{"compound": "PoTh", "space_group": "Pm-3m", "method": "PBEsol with the coupling to phonons", "Sommerfeld constant γ [mJ/(mol K²)]": 2.54}
{"compound": "LaRhN", "space_group": "P42/mmc", "method": "DFT-r2SCAN", "crystal density [g/cm^3]": 7.87, "energy relative to competing phases [meV atom⁻¹]": 1, "cohesion energy [eV per atom]": 5.73, "D(E_F) [per eV per atom]": 0.31}
{"compound": "Br4SeW", "space_group": "P21", "method": "DFT-HSE06", "theoretical direct band gap [eV]": 2.04}
{"compound": "BaHg", "space_group": "Pm-3m", "method": "DFT-PBEsol", "electrical resistivity at 300 K [uOhm cm]": 20.8}